First-principles data

## AgGaSnSe4 in I-4, neutral Se vacancy
r2SCAN results
change of the net moment by a vacancy: 0.00 μB